First-principles data

Compound; Case; Method; Remark; Isotropic ⁵¹V hyperfine coupling a [MHz]; Axial ⁵¹V hyperfine coupling b (A∥ = a + 2b) [MHz]
4H-silicon carbide; substitutional vanadium impurity at the Si site paired with a substitutional P impurity at the C site, 4H polytype, charge +1, spin 1/2, on the quasi-cubic site of C and the quasi-cubic site of Si, about Cs symmetry, nucleus: V with 4 C at 1.89 to 2.40 Å, 1 P at 2.31 Å and 1 Si at 2.63 Å, part of the defect and with the most spin; HSE06 hybrid DFT; "transition-metal guests' couplings missed their lab check; the orbital term is left out, and may be large"; -92.1; -88.6